rutile (TiO2), substitutional Mo impurity at the Ti site, charge -1, spin 3/2, about D2h symmetry, nucleus: Ti with 6 O at 1.92 to 2.00 Å, 3.56 Å from the atom with the most spin, mean of 4 alike | r²SCAN on HSE06 geometries (remark: not checked against measurements) | CQ(⁴⁷Ti): -11.0 MHz